DFT results

A15 Mo3Si [Pm-3n], As substituting for Si, 1 in 8
functional: LAK
remark: doubtful: it includes the strain energy of another functional's geometry
substitution energy: 1.05 eV

SnSi7 [P-43m], C substituting for Si (next to 3 Si and 1 Sn), 1 in 28
functional: BLYP
remark: doubtful: it includes the strain energy of another functional's geometry
substitution energy: 1.48 eV

cristobalite-like BPO4, substitutional Sn on the P site (Sn_P), 1-in-5 replacement
functional: PBEsol
substitution energy: 5.81 eV

W2MoReS8 [Pmm2], substitutional Ta on the W site (Ta_W) (site 1 of 2), 1-in-4 replacement
functional: PBE+D3(BJ)
substitution energy: -2.17 eV

ordered Ga0.5Al0.5P [R3m], substitutional Cd on the Al site (Cd_Al), 1-in-7 replacement
functional: PBEsol
substitution energy: 1.39 eV

rutile ZnF2 [P42/mnm], substitutional Al on the Zn site (Al_Zn), 1-in-8 replacement
functional: PBEsol
remark: doubtful: it includes the strain energy of another functional's geometry
substitution energy: -2.24 eV

ordered Cd0.25Mg0.75O [Amm2], substitutional Ag on the Cd site (Ag_Cd), 1-in-4 replacement
functional: PBEsol
substitution energy: 2.73 eV

InAlPSb [R3m], substitutional Ge on the P site (Ge_P), 1-in-7 replacement
functional: TPSS
remark: doubtful: it includes the strain energy of another functional's geometry
substitution energy: 1.34 eV

hR3-CaSi2, substitutional Ga on the Si site (Ga_Si), 1-in-32 replacement
functional: r2SCAN
substitution energy: -0.05 eV

Mg2CdZn3O6 [P3m1], substitutional F on the O site (F_O) (site 5 of 6), 1-in-18 replacement
functional: PBE
substitution energy: -1.00 eV

TaNbWP3 [P3m1], substitutional Pb on the Ta site (Pb_Ta), 1-in-4 replacement
functional: SevenNet-0 (machine-learned potential)
substitution energy: 3.52 eV

wolframite-type ScTaO4, substitutional Zr on the Sc site (Zr_Sc), 1-in-4 replacement
functional: r2SCAN
substitution energy: 2.01 eV

HfTi3 [P4/mmm], V substituting for Hf, 1 in 8
functional: PBE
substitution energy: 0.28 eV

GeGaSbTe4, substitutional In on the Ge site (In_Ge) in a sheet, 1-in-4 replacement
functional: PET-MAD-S 1.6 (machine-learned potential)
substitution energy: -0.86 eV

t-Te, substitutional Sb impurity (Sb_Te), 1-in-27 replacement
functional: PBE+D3(BJ)
substitution energy: -0.04 eV

Ga3AlO6 [Cm], Sn substituting for Ga (site 3 of 3), 1 in 9
functional: PBEsol
substitution energy: 2.92 eV

zinc-blende AlN, substitutional Se on the N site (Se_N), 1-in-27 replacement
functional: PBEsol
substitution energy: 4.88 eV

rhombohedral perovskite KNbO3, substitutional Ca on the K site (Ca_K), 1-in-7 replacement
functional: PBE
remark: doubtful: it includes the strain energy of another functional's geometry
substitution energy: -1.74 eV

GaAlAsSb [P3m1], Se substituting for Sb, under -2% of biaxial strain in the (0001) plane (on the ordered crystal's own axes), 1 in 9
functional: PBE
remark: doubtful: it includes the strain energy of another functional's geometry
substitution energy: -0.79 eV

FeAsS [P21/c], Sn substituting for As, 1 in 12
functional: PBEsol
substitution energy: 1.16 eV

Ti6CN5 [P-1], substitutional F on the N site (F_N) (site 1 of 3), 1-in-10 replacement
functional: r2SCAN
substitution energy: -0.22 eV

Ge3Si4 [Imm2], P substituting for Si (site 6 of 8), 1 in 16
functional: PET-OMAD-S (machine-learned potential)
substitution energy: 0.26 eV

GaAl2N3 [P63mc], Ge substituting for Ga, 1 in 8
functional: PET-MAD-S 1.6 (machine-learned potential)
substitution energy: 0.54 eV

Mo3CrS4Se4 [P3m1], substitutional Sb on the Mo site (Sb_Mo) (next to 6 S), 1-in-9 replacement
functional: LDA
remark: doubtful: it includes the strain energy of another functional's geometry
substitution energy: 5.17 eV